| Compound | Symmetry | System | Method | Peak p-type ZT at 600 K with the lattice thermal conductivity scaled from 300 K |
|---|---|---|---|---|
| Ga4Te3 | Pnnm | - | derived from AMSET without the carriers' screening of phonons (r2SCAN's bands fitted to HSE06's, with spin-orbit coupling), and from the phonons' Boltzmann equation (r2SCAN+rVV10) | 0.56 |
| ClO$_2$SbZn | P2$_1$/m | - | derived from AMSET without the carriers' screening of phonons (r2SCAN's bands fitted to HSE06's, with spin-orbit coupling), and from the phonons' Boltzmann equation (r2SCAN+rVV10) | 0.060 |
| ordered Hg$_{0.2}$Cd$_{0.8}$Se | R3m | - | derived from AMSET without the carriers' screening of phonons (r2SCAN's bands fitted to HSE06's, with spin-orbit coupling), and from the phonons' Boltzmann equation (r2SCAN+rVV10) | 0.329 |
| In$_2$P$_4$SnZn | I-42m | - | derived from AMSET without the carriers' screening of phonons (r2SCAN's bands fitted to HSE06's, with spin-orbit coupling), and from the phonons' Boltzmann equation (r2SCAN+rVV10) | 0.138 |
| Nb2Se9 | P-1 | - | derived from AMSET without the carriers' screening of phonons (r2SCAN's bands fitted to HSE06's, with spin-orbit coupling), and from the phonons' Boltzmann equation (r2SCAN+rVV10) | 0.131 |
| K2Te3 | Pnma | - | derived from AMSET without the carriers' screening of phonons (r2SCAN's bands fitted to HSE06's, with spin-orbit coupling), and from the phonons' Boltzmann equation (r2SCAN+rVV10) | 0.674 |
| orthorhombic MgN$_2$Si | Pna2$_1$ | - | derived from AMSET without the carriers' screening of phonons (r2SCAN's bands fitted to HSE06's, with spin-orbit coupling), and from the phonons' Boltzmann equation (r2SCAN) | 0.0131 |
| Ga$_4$GeSb$_2$Se | I-42m | - | derived from AMSET without the carriers' screening of phonons (r2SCAN's bands fitted to HSE06's, with spin-orbit coupling), and from the phonons' Boltzmann equation (r2SCAN+rVV10) | 0.343 |
| BeMgP$_4$Si$_2$ | I-4 | - | derived from AMSET without the carriers' screening of phonons (r2SCAN's bands fitted to HSE06's, with spin-orbit coupling), and from the phonons' Boltzmann equation (r2SCAN+rVV10) | 0.127 |
| AlCuS$_4$Sn | Imma | - | derived from AMSET without the carriers' screening of phonons (r2SCAN's bands fitted to HSE06's, with spin-orbit coupling), and from the phonons' Boltzmann equation (r2SCAN) | 0.464 |
| AgFSrTe | P4/nmm | - | derived from AMSET without the carriers' screening of phonons (r2SCAN's bands fitted to HSE06's, with spin-orbit coupling), and from the phonons' Boltzmann equation (r2SCAN+rVV10) | 0.299 |
| ZnAlSbTe | Pmn21 | temperature: 600, bands: hse06, carriers: holes, doping: 19 | derived from AMSET without the carriers' screening of phonons (r2SCAN's bands fitted to HSE06's, with spin-orbit coupling), and from the phonons' Boltzmann equation (r2SCAN+rVV10) | 0.134 |
| ordered Hg$_{0.25}$Zn$_{0.75}$Se | Pmn2$_1$ | - | derived from AMSET without the carriers' screening of phonons (r2SCAN's bands fitted to HSE06's, with spin-orbit coupling), and from the phonons' Boltzmann equation (r2SCAN) | 0.27 |
| wurtzite CdS | - | - | derived from AMSET without the carriers' screening of phonons (r2SCAN's bands fitted to HSE06's, with spin-orbit coupling), and from the phonons' Boltzmann equation (r2SCAN+rVV10) | 0.16 |
| BCuS$_2$ | I-42d | - | derived from AMSET without the carriers' screening of phonons (r2SCAN's bands fitted to HSE06's, with spin-orbit coupling), and from the phonons' Boltzmann equation (r2SCAN) | 0.312 |
| CuHg2AlS4 | I-4 | - | derived from AMSET without the carriers' screening of phonons (r2SCAN's bands fitted to HSE06's, with spin-orbit coupling), and from the phonons' Boltzmann equation (r2SCAN) | 1.097 |
| InNaS$_2$ | R-3m | - | derived from AMSET without the carriers' screening of phonons (r2SCAN's bands fitted to HSE06's, with spin-orbit coupling), and from the phonons' Boltzmann equation (r2SCAN) | 0.432 |
| O$_{14}$RaTa$_8$ | Pbam | - | derived from AMSET without the carriers' screening of phonons (r2SCAN's bands fitted to HSE06's, with spin-orbit coupling), and from the phonons' Boltzmann equation (r2SCAN) | 0.0174 |
| ordered CdSnSb$_{0.5}$P$_{1.5}$ | C2 | - | derived from AMSET without the carriers' screening of phonons (r2SCAN's bands fitted to HSE06's, with spin-orbit coupling), and from the phonons' Boltzmann equation (r2SCAN) | 0.35 |
| NaZn2InTe4 | I-42m | - | derived from AMSET without the carriers' screening of phonons (r2SCAN's bands fitted to HSE06's, with spin-orbit coupling), and from the phonons' Boltzmann equation (r2SCAN) | 0.463 |
| In$_2$STe$_2$ | Imm2 | - | derived from AMSET without the carriers' screening of phonons (r2SCAN's bands fitted to HSE06's, with spin-orbit coupling), and from the phonons' Boltzmann equation (r2SCAN+rVV10) | 0.271 |
| delafossite CuGaO$_2$ | R-3m | - | derived from AMSET without the carriers' screening of phonons (r2SCAN's bands fitted to HSE06's, with spin-orbit coupling), and from the phonons' Boltzmann equation (r2SCAN+rVV10) | 0.064 |
| Cd$_2$HgSSe$_2$ | Cmc2$_1$ | - | derived from AMSET without the carriers' screening of phonons (r2SCAN's bands fitted to HSE06's, with spin-orbit coupling), and from the phonons' Boltzmann equation (r2SCAN+rVV10) | 0.6 |
| RbBiTe2 | R-3m | - | derived from AMSET without the carriers' screening of phonons (r2SCAN's bands fitted to HSE06's, with spin-orbit coupling), and from the phonons' Boltzmann equation (r2SCAN+rVV10) | 0.349 |
| ordered Mg$_{0.5}$Zn$_{0.5}$S | I-42d | temperature: 300 | derived from AMSET without the carriers' screening of phonons (r2SCAN's bands fitted to HSE06's, with spin-orbit coupling), and from the phonons' Boltzmann equation (r2SCAN+rVV10) | 0.108 |
| chalcopyrite As$_2$MgSi | - | - | derived from AMSET without the carriers' screening of phonons (r2SCAN's bands fitted to HSE06's, with spin-orbit coupling), and from the phonons' Boltzmann equation (r2SCAN+rVV10) | 0.106 |
| Al$_2$BeS$_4$ | I-4 | temperature: 600, bands: hse06, carriers: holes, doping: 19 | derived from AMSET without the carriers' screening of phonons (r2SCAN's bands fitted to HSE06's, with spin-orbit coupling), and from the phonons' Boltzmann equation (r2SCAN) | 0.060 |
| BeHgS$_2$ | I-42d | - | derived from AMSET without the carriers' screening of phonons (r2SCAN's bands fitted to HSE06's, with spin-orbit coupling), and from the phonons' Boltzmann equation (r2SCAN) | 0.416 |
| NaSbI4 | C2/m | - | derived from AMSET without the carriers' screening of phonons (r2SCAN's bands fitted to HSE06's, with spin-orbit coupling), and from the phonons' Boltzmann equation (r2SCAN+rVV10) | 0.218 |
| Ga4Se3 | Pnnm | - | derived from AMSET without the carriers' screening of phonons (r2SCAN's bands fitted to HSE06's, with spin-orbit coupling), and from the phonons' Boltzmann equation (r2SCAN+rVV10) | 0.26 |
| ordered MgSe$_{0.75}$S$_{0.25}$ | R3m | - | derived from AMSET without the carriers' screening of phonons (r2SCAN's bands fitted to HSE06's, with spin-orbit coupling), and from the phonons' Boltzmann equation (r2SCAN+rVV10) | 0.0345 |
| BPSi$_2$ | I-42d | - | derived from AMSET without the carriers' screening of phonons (r2SCAN's bands fitted to HSE06's, with spin-orbit coupling), and from the phonons' Boltzmann equation (r2SCAN) | 0.045 |